Simulation summary

[r2SCAN+SOC] CaPtAs [P-6m2]: density of states within about 0.2 eV of the Fermi energy = 0.519 states/eV per atom